* orthorhombic AgPtRhO₄ (Imma): r2SCAN + spin-orbit coupling valence spin splitting 0.00 meV, valence spin splitting coefficient α 0.00 eV Å, conduction spin splitting 0.00 meV, conduction spin splitting coefficient α 0.00 eV Å
* K4W2O6S2·3H2O (C2/c): r2SCAN + spin-orbit coupling valence spin splitting 0.00 meV, valence spin splitting coefficient α 0.00 eV Å, conduction spin splitting 0.00 meV, conduction spin splitting coefficient α 0.00 eV Å
* monoclinic Bi(HSeO₃)(SeO₃) (Cc): r2SCAN + spin-orbit coupling valence spin splitting 2 meV
* monoclinic CsAlF₄·2H₂O (C2/c): r2SCAN + spin-orbit coupling valence spin splitting 0.00 meV, valence spin splitting coefficient α 0.00 eV Å, conduction spin splitting 0.00 meV, conduction spin splitting coefficient α 0.00 eV Å